DFT results

formula & system & method & remark & result \\
\hline
gas-phase reaction TaBr5 + SiH4 → TaHBr4 + SiH3Br & - & PBE0-D3(BJ) & - & magnitude of the transition state's imaginary frequency 239 cm-1; Si-H distance in the transition state (breaking bond) 1.711 Å; Ta-Br distance in the transition state (breaking bond) 2.703 Å; Ta-H distance in the transition state (forming bond) 1.836 Å; Br-Si distance in the transition state (forming bond) 2.517 Å \\
gas-phase reaction Ni(MeCp)2 + NH3 → Ni(MeCp)(NH2) + MeCpH & - & PBE0-D3(BJ) & - & magnitude of the transition state's imaginary frequency 424 cm-1; N-H distance in the transition state (breaking bond) 1.650 Å; Ni-C distance in the transition state (breaking bond) 3.316 Å; C-H distance in the transition state (forming bond) 1.204 Å; Ni-N distance in the transition state (forming bond) 1.906 Å \\
the gas-phase reaction Ir(MeCp)(CO)2 + NH3 → Ir(NH2)(CO)2 + MeCpH & - & PBE0-D3(BJ) & - & magnitude of the transition state's imaginary frequency 565 cm-1; N-H distance in the transition state (breaking bond) 1.532 Å; Ir-C distance in the transition state (breaking bond) 3.174 Å; C-H distance in the transition state (forming bond) 1.223 Å; Ir-N distance in the transition state (forming bond) 2.061 Å \\
gas-phase reaction Ge(NEt2)4 → Ge(NHEt)(NEt2)3 + C2H4 & - & PBE0-D3(BJ) & - & magnitude of the transition state's imaginary frequency 919 cm-1; C-H distance in the transition state (breaking bond) 1.732 Å; N-C distance in the transition state (breaking bond) 1.556 Å; N-H distance in the transition state (forming bond) 1.137 Å \\
gas-phase reaction Fe(acac)3 + NH3 → Fe(NH2)(acac)2 + Hacac & acac: acetylacetonato & PBE0-D3(BJ) & a ground state's spin is unsure & magnitude of the transition state's imaginary frequency 678 cm-1; N-H distance in the transition state (breaking bond) 1.335 Å; Fe-O distance in the transition state (breaking bond) 3.610 Å; O-H distance in the transition state (forming bond) 1.154 Å; Fe-N distance in the transition state (forming bond) 1.946 Å \\
gas-phase reaction TeH(OEt) → Te + EtOH & - & PBE0-D3(BJ) & - & magnitude of the transition state's imaginary frequency 1486 cm-1; Te-H distance in the transition state (breaking bond) 1.753 Å; Te-O distance in the transition state (breaking bond) 2.144 Å; O-H distance in the transition state (forming bond) 1.393 Å \\
the gas-phase reaction SiH2Br2 + NH3 → SiHBr2(NH2) + H2 & - & PBE0-D3(BJ) & - & magnitude of the transition state's imaginary frequency 1490 cm-1; N-H distance in the transition state (breaking bond) 1.255 Å; Si-H distance in the transition state (breaking bond) 1.774 Å; H-H distance in the transition state (forming bond) 1.093 Å; Si-N distance in the transition state (forming bond) 1.837 Å \\
gas-phase reaction RuCp(allyl)(CO) + NH3 → Ru(allyl)(NH2)(CO) + CpH & - & PBE0-D3(BJ) & - & magnitude of the transition state's imaginary frequency 930 cm-1; N-H distance in the transition state (breaking bond) 1.468 Å; Ru-C distance in the transition state (breaking bond) 3.002 Å; C-H distance in the transition state (forming bond) 1.258 Å; Ru-N distance in the transition state (forming bond) 2.083 Å \\
gas-phase reaction Rh(hfac)(cod) + H2 → RhH(cod) + Hhfac & cod: 1,5-cyclooctadiene, hfac: hexafluoroacetylacetonato & PBE0-D3(BJ) & - & magnitude of the transition state's imaginary frequency 928 cm-1; H-H distance in the transition state (breaking bond) 1.059 Å; Rh-O distance in the transition state (breaking bond) 3.061 Å; O-H distance in the transition state (forming bond) 1.212 Å; Rh-H distance in the transition state (forming bond) 1.659 Å \\
gas-phase reaction TiCpH(OMe)2 → TiCp(OMe) + MeOH & - & PBE0-D3(BJ) & - & magnitude of the transition state's imaginary frequency 1269 cm-1; Ti-H distance in the transition state (breaking bond) 1.840 Å; Ti-O distance in the transition state (breaking bond) 1.970 Å; O-H distance in the transition state (forming bond) 1.202 Å \\
the gas-phase reaction CoBr2 + SiH4 → CoHBr + SiH3Br & - & PBE0-D3(BJ) & - & magnitude of the transition state's imaginary frequency 120 cm-1; Si-H distance in the transition state (breaking bond) 1.763 Å; Co-Br distance in the transition state (breaking bond) 2.395 Å; Co-H distance in the transition state (forming bond) 1.640 Å; Br-Si distance in the transition state (forming bond) 2.493 Å \\
gas-phase reaction Se(OEt)2 → SeH(OEt) + MeCHO & - & PBE0-D3(BJ) & - & magnitude of the transition state's imaginary frequency 419 cm-1; C-H distance in the transition state (breaking bond) 1.310 Å; Se-O distance in the transition state (breaking bond) 2.186 Å; Se-H distance in the transition state (forming bond) 1.780 Å \\
the gas-phase reaction SnH3(OMe) → SnH2 + MeOH & - & PBE0-D3(BJ) & - & magnitude of the transition state's imaginary frequency 1358 cm-1; Sn-H distance in the transition state (breaking bond) 1.764 Å; Sn-O distance in the transition state (breaking bond) 2.156 Å; O-H distance in the transition state (forming bond) 1.487 Å \\
gas-phase reaction BMe2(NHiPr) → BMe2(NH2) + propene & - & PBE0-D3(BJ) & - & magnitude of the transition state's imaginary frequency 2206 cm-1; C-H distance in the transition state (breaking bond) 1.438 Å; N-C distance in the transition state (breaking bond) 1.965 Å; N-H distance in the transition state (forming bond) 1.312 Å \\
gas-phase reaction Mo(OEt)6 → MoH(OEt)5 + MeCHO & - & PBE0-D3(BJ) & - & magnitude of the transition state's imaginary frequency 196 cm-1; C-H distance in the transition state (breaking bond) 1.744 Å; Mo-O distance in the transition state (breaking bond) 2.680 Å; Mo-H distance in the transition state (forming bond) 1.717 Å \\
gas-phase reaction Mo(NtBu)2(StBu)2 + H2 → Mo(NtBu)2H(StBu) + tBuSH & - & PBE0-D3(BJ) & - & magnitude of the transition state's imaginary frequency 688 cm-1; H-H distance in the transition state (breaking bond) 1.012 Å; Mo-S distance in the transition state (breaking bond) 2.662 Å; S-H distance in the transition state (forming bond) 1.655 Å; Mo-H distance in the transition state (forming bond) 1.842 Å \\
gas-phase reaction MoHCl3(PMe3)2 → MoCl2(PMe3)2 + HCl & - & PBE0-D3(BJ) & - & magnitude of the transition state's imaginary frequency 461 cm-1; Mo-H distance in the transition state (breaking bond) 2.689 Å; Mo-Cl distance in the transition state (breaking bond) 2.699 Å; Cl-H distance in the transition state (forming bond) 1.293 Å \\
gas-phase reaction TiCp2(OiPr)2 → TiCp2H(OiPr) + Me2CO & - & PBE0-D3(BJ) & - & magnitude of the transition state's imaginary frequency 254 cm-1; C-H distance in the transition state (breaking bond) 1.340 Å; Ti-O distance in the transition state (breaking bond) 2.757 Å; Ti-H distance in the transition state (forming bond) 1.813 Å \\
gas-phase reaction InH2(NH2) → InH + NH3 & - & PBE0-D3(BJ) & - & magnitude of the transition state's imaginary frequency 1325 cm-1; In-H distance in the transition state (breaking bond) 1.779 Å; In-N distance in the transition state (breaking bond) 2.208 Å; N-H distance in the transition state (forming bond) 1.624 Å \\
gas-phase reaction MoCpEt(CO)3 + H2 → MoCpH(CO)3 + C2H6 & - & PBE0-D3(BJ) & - & magnitude of the transition state's imaginary frequency 264 cm-1; H-H distance in the transition state (breaking bond) 0.893 Å; Mo-C distance in the transition state (breaking bond) 2.322 Å; C-H distance in the transition state (forming bond) 1.680 Å; Mo-H distance in the transition state (forming bond) 1.830 Å \\
gas-phase reaction Hf(NEt2)4 + NH3 → Hf(NH2)(NEt2)3 + HNEt2 & - & PBE0-D3(BJ) & - & magnitude of the transition state's imaginary frequency 1256 cm-1; N-H distance in the transition state (breaking bond) 1.282 Å; Hf-N distance in the transition state (breaking bond) 2.288 Å; N-H distance in the transition state (forming bond) 1.309 Å; Hf-N distance in the transition state (forming bond) 2.310 Å \\
the gas-phase reaction Ru(Me-amd)2(CO)2 → RuH(Me-amd)(CO)2 + CH3NC(CH3)NCH2 & Me-amd: N,N'-dimethylacetamidinate & PBE0-D3(BJ) & a bond opens before this saddle, over an unknown barrier & magnitude of the transition state's imaginary frequency 322 cm-1; C-H distance in the transition state (breaking bond) 1.645 Å; Ru-N distance in the transition state (breaking bond) 2.184 Å; Ru-H distance in the transition state (forming bond) 1.654 Å \\
the gas-phase reaction Zr(OMe)3(OEt) → Zr(OH)(OMe)3 + C2H4 & - & PBE0-D3(BJ) & - & magnitude of the transition state's imaginary frequency 1980 cm-1; C-H distance in the transition state (breaking bond) 1.410 Å; O-C distance in the transition state (breaking bond) 1.854 Å; O-H distance in the transition state (forming bond) 1.247 Å \\
the gas-phase reaction MoO2(acac)2 → MoO2(CH3C(O)CHC(CH2)O) + Hacac & Hacac: acetylacetone (enol), acac: acetylacetonate & PBE0-D3(BJ) & - & magnitude of the transition state's imaginary frequency 1040 cm-1; C-H distance in the transition state (breaking bond) 1.542 Å; Mo-O distance in the transition state (breaking bond) 2.484 Å; O-H distance in the transition state (forming bond) 1.166 Å \\
gas-phase reaction ZnH(hmds) → Zn + SiMe3(NHSiMe3) & hmds: bis(trimethylsilyl)amido & PBE0-D3(BJ) & - & magnitude of the transition state's imaginary frequency 1092 cm-1; Zn-H distance in the transition state (breaking bond) 1.626 Å; Zn-N distance in the transition state (breaking bond) 2.031 Å; N-H distance in the transition state (forming bond) 1.766 Å \\
gas-phase reaction Al(CH3CH(CH2)CH3)3 → Al(CH3CH(CH2)CH3)2(CH3) + CH3CHCH2 & - & PBE0-D3(BJ) & - & magnitude of the transition state's imaginary frequency 453 cm-1; C-C distance in the transition state (breaking bond) 2.134 Å; Al-C distance in the transition state (breaking bond) 2.027 Å; Al-C distance in the transition state (forming bond) 2.156 Å \\
gas-phase reaction Pt(acac)2 + H2 → PtH(acac) + Hacac & acac: acetylacetonato & PBE0-D3(BJ) & - & magnitude of the transition state's imaginary frequency 381 cm-1; H-H distance in the transition state (breaking bond) 0.788 Å; Pt-O distance in the transition state (breaking bond) 2.400 Å; O-H distance in the transition state (forming bond) 2.147 Å; Pt-H distance in the transition state (forming bond) 1.934 Å \\
gas-phase reaction SiMe2(NMe2)2 + HF → SiMeF(NMe2)2 + CH4 & - & PBE0-D3(BJ) & - & magnitude of the transition state's imaginary frequency 854 cm-1; F-H distance in the transition state (breaking bond) 1.205 Å; Si-C distance in the transition state (breaking bond) 2.175 Å; C-H distance in the transition state (forming bond) 1.308 Å; Si-F distance in the transition state (forming bond) 2.104 Å \\
gas-phase reaction AsH2I → AsH + HI & - & ωB97M-V & spin-contaminated & magnitude of the transition state's imaginary frequency 460 cm-1; As-H distance in the transition state (breaking bond) 1.898 Å; As-I distance in the transition state (breaking bond) 3.630 Å; I-H distance in the transition state (forming bond) 1.744 Å \\
the gas-phase reaction Sb(OEt)3 + HF → SbF(OEt)2 + EtOH & - & PBE0-D3(BJ) & - & magnitude of the transition state's imaginary frequency 291 cm-1; F-H distance in the transition state (breaking bond) 1.246 Å; Sb-O distance in the transition state (breaking bond) 2.144 Å; O-H distance in the transition state (forming bond) 1.109 Å; Sb-F distance in the transition state (forming bond) 2.374 Å \\
the gas-phase reaction Al(N(CH3)2)2(dmap) → Al(CH3N(CH3)CH2CH(CH2)O)(N(CH3)2) + HN(CH3)2 & dmap: 1-dimethylamino-2-propoxide & PBE0-D3(BJ) & - & magnitude of the transition state's imaginary frequency 538 cm-1; C-H distance in the transition state (breaking bond) 1.676 Å; Al-N distance in the transition state (breaking bond) 1.983 Å; N-H distance in the transition state (forming bond) 1.147 Å \\
the gas-phase reaction MoCpH(CO)3 + H2 → MoH2(CO)3 + CpH & - & PBE0-D3(BJ) & - & magnitude of the transition state's imaginary frequency 863 cm-1; H-H distance in the transition state (breaking bond) 1.348 Å; Mo-C distance in the transition state (breaking bond) 2.797 Å; C-H distance in the transition state (forming bond) 1.305 Å; Mo-H distance in the transition state (forming bond) 1.798 Å \\